DFT results

According to DD-RSH-CAM, the Pt interstitial (Pt_{i}) in alpha-GeTe (R3m) (remark: a lower state may be missing; a further charge may be stable; this method missed its lab check) has a stable dopant charge state q (the only one) of 0.00 e.
According to HSE06, a Ni-on-Cd substitution (Ni_{Cd}) in hawleyite (CdS) (remark: this method missed its lab check) has a stable dopant charge state q (the only one) of 0.00 e.
At the HSE06 level, Hf on Sn's site in rutile SnO2 (P42/mnm) (remark: a further charge may be stable) shows a stable dopant charge state q (the only one) of 0.00 e.
At the DD-RSH-CAM level, the Pd interstitial (Pd_{i}) in 2H-WSe2 (P63/mmc) (remark: a lower state may be missing; a further charge may be stable; this method missed its lab check) shows a stable dopant charge state q (the only one) of 0.00 e.
At the r²SCAN with HSE06 band edges level, a Hf-on-Nb substitution (Hf_{Nb}) in B-Nb2O5 (remark: a further charge may be stable; this method missed its lab check) shows a stable dopant charge state q (the only one) of -1 e.
According to DD-RSH-CAM, a Zr-on-Si substitution (Zr_{Si}) in 3C-SiC (F-43m) has a stable dopant charge state q (the only one) of 0.00 e.
At the r²SCAN+rVV10 with HSE06 band edges level, a P-on-As substitution (P_{As}) in monoclinic As2Se3 (4e Wyckoff site, 3 Se neighbours, mean distance 2.42 Å) shows a stable dopant charge state q (the only one) of 0.00 e.
According to HSE06, Sb on As's site in CuAu-ordered GaAlAs2 (P-4m2) (an ordered alloy) has a stable dopant charge state q (the only one) of 0.00 e.
At the HSE06 level, a P-on-As substitution (P_{As}) in zinc-blende AlAs (F-43m) shows a stable dopant charge state q (the only one) of 0.00 e.
According to HSE06, the O interstitial (O_{i}) in Si-I (remark: a further charge may be stable; a lower state may be missing; this method missed its lab check) has a stable dopant charge state q (the only one) of 0.00 e.
According to r²SCAN+rVV10 with HSE06 band edges, a Sc-on-In substitution (Sc_{In}) in zinc-blende InAs (F-43m) (remark: this method missed its lab check) has a stable dopant charge state q (the only one) of 0.00 e.
According to r²SCAN with HSE06 band edges, an Y-on-Hf substitution (Y_{Hf}) in t-HfO2 (remark: a further charge may be stable; this method missed its lab check) has a stable dopant charge state q (the only one) of -1 e.